According to PBEsol ΔSCF on r2SCAN+rVV10 geometries, a surface Ir atom (bonded to 9 Ir, and to C of the adsorbate; 0.1 Å above the adsorbate-free surface's top heavy atom; one of 2 alike) beside the adsorbed product of the step Et* → CH2=CH2* + H* (earlier: Et is adsorbed alone) on Ir(111) (clean surface) (coverage 0.98 per nm²) (remark: the product may have lower forms) has a BE(Ir 4f7/2) relative to the Fermi edge with single-line experimental calibration of 60.45 eV and a XPS chemical shift of Ir 4f7/2 from the substrate component of -0.35 eV.